Formula	Case	Functional	Remark	Result
bare Ta(110)	surface Ta atom (bonded to H and 10 Ta; level with the adsorbate-free surface's top heavy atom; one of 2 alike) beside reacted SiH(NMe2)3 (split into C6H18N3Si (on Ta) and H (on Ta)), coverage 0.81 per nm²	r²SCAN+rVV10	other products may be lower	bond length Ta-H 2.03 Å; shortest bond length Ta-Ta 2.78 Å; longest bond length Ta-Ta 3.32 Å
bare θ-TaN(0001), ending in Ta	surface Ta atom (bonded to H and 3 N, and to O of the adsorbate; level with the adsorbate-free surface's top heavy atom; one of 2 alike) beside reacted EtOH (split into C2H5O (on Ta) and H (on Ta)), coverage 1.12 per nm²	r²SCAN+rVV10	the surface is metastable, as it has a lower form; other products may be lower	bond length Ta-H 2.06 Å; shortest bond length Ta-N 2.23 Å; longest bond length Ta-N 2.25 Å; bond length Ta-O (to the adsorbate) 2.26 Å